formula, space group, functional, result
tetragonal Nb₂MnAu₉, P4/mmm, PBEsol+DMFT, largest long-lived d-shell local moment in the paramagnetic state 3.821 μB; largest instantaneous d-electron local moment 3.882 μB
tetragonal Cr₂N, I4₁/amd, PBEsol+DMFT, largest long-lived d-shell local moment in the paramagnetic state 0.513 μB; largest instantaneous d-electron local moment 2.054 μB; quasiparticle mass enhancement 1.629